Computed values

Within ωB97X-D3(BJ), gaseous Y(OMe)3 (name: trimethoxoyttrium) is found to have an Y Hirshfeld charge of 0.99 e and a Hirshfeld charge on each methoxy ligand of -0.33 e.

Within HISS, Au at the Ga position (Au_Ga) in GaP (net spin 1 μB at charge -1 and 0 μB at charge -2) (remark: such values missed their lab check) is found to have an Eem^vert (e⁻ capture, initial q = -1) of 1.20 eV, a vertical photoionization energy for electron emission from charge state -2 of 1.53 eV, an Eem^vert (h⁺ capture, initial q = -2) of 1.02 eV and a vertical hole photoionization energy of the defect in charge state -1 of 1.34 eV.

Ca/Ta co-substituted rutile TiO2 (1 Ca and 2 Ta per 8 f.u., each replacing one Ti) (lowest arrangement found, stress-free, space group Cm, the ideal rutile cell's axes a ≤ b) was studied in LDA (remark: not checked against measurements), where its cell parameter a equals 4.664 Å, its cell length b equals 4.664 Å, its lattice parameter c equals 3.021 Å, its cell volume divided by the number of formula units equals 32.85 Å3 and its maximum lattice angle deviation from 90° equals 1.3 degrees.

Within r²SCAN, the Σ17 (410)[001] symmetric tilt grain boundary in diamond-cubic Ge is found to have a distance from the centre of the largest interstitial void to the nearest atomic nucleus of 2.69 Å.